Computed values

At the r²SCAN+D3(BJ)-ATM level, a Be_{Si} center in chalcopyrite zinc silicon diarsenide (substitution level 1/8) (remark: doubtful: it includes the strain energy of another functional's geometry) shows a substitutional energy of 1.12 eV.
At the HSE06 level, a Sc_{Ti} center in TiIrRhIn (I-4m2) (substitution level 1/8) shows a substitutional energy of -0.38 eV.
At the MACE-MPA-0 (machine-learned potential) level, a Pd_{Sn} center in stannite-type Cu2HgSnTe4 (substitution level 1/4) shows a substitutional energy of 0.74 eV.
At the MACE-MPA-0+D3(BJ) (machine-learned potential) level, Li substituting for Hg in HgSe (P42/mnm) (1 in 16) shows a substitutional energy of -1.76 eV.
At the r²SCAN level, Ge substituting for Al (12-fold site) in Al3C (R-3m) (1 in 21) shows a substitutional energy of 0.00 eV.
According to r²SCAN+rVV10, a Ge_{Si} center in zinc orthosilicate-V (Imma) (substitution level 1/4) has a substitutional energy of 3.35 eV.
According to GGA-PBEsol, a Fe_{Pt} center in Zr3Pt2AuAl3 (P31m) (substitution level 1/6) has a substitutional energy of 1.69 eV.
At the MACE-MPA-0 (machine-learned potential) level, a Mg_{Zn} center in Cd2ZnSSe2 (Cmc21) (substitution level 1/6) shows a substitutional energy of -1.16 eV.